In-Ga-Zn oxide (amorphous, 10:1:1 metal atomic ratio), O atom (neighbours In at 2.05 Å (which has 4 O), Zn at 2.08 Å (5 O), In at 2.20 Å (6 O), In at 2.26 Å (6 O); 1.77 Å from the defect) at an O vacancy (charge +2; the missing O was bonded to 4 In; nearest metals In at 2.0 Å, In at 2.2 Å, In at 2.3 Å, In at 2.3 Å and Ga at 3.4 Å) by r2SCAN with half a core hole (remark: such values missed their lab check; a learned potential made the glass) -> defect-induced shift of the same atom's O K-edge onset -0.28 eV, shift of the intensity-weighted mean energy of the O K-edge absorption vs. the same atom with the defect absent -0.27 eV
wurtzite AlN, N monovacancy next to a Zr dopant on an Al site, charge -1, spin 1/2, about Cs symmetry, nucleus: Zr with 4 N at 2.12 to 2.86 Å, part of the defect and with the most spin by DD-PBE0 on HSE06 geometries (remark: not checked against measurements) -> ⁹¹Zr quadrupole coupling constant CQ -11.4 MHz